{"formula": "orthorhombic RuZrP", "sg": "Pnma, orthorhombic", "case": "(001) slab, 3.6 Å film", "xc": "GGA-PBEsol", "mean distance to the nearest neighbour [Å]": 2.395, "distance between the film's outermost nuclei [Å]": 2.371, "shortest distance between two atoms [Å]": 2.278}
{"formula": "tetragonal AgTi", "sg": "P4/nmm, tetragonal", "case": "(110) slab, 8.0 Å film", "xc": "LDA", "mean distance to the nearest neighbour [Å]": 2.740, "distance between the film's outermost nuclei [Å]": 5.991, "shortest distance between two atoms [Å]": 2.689}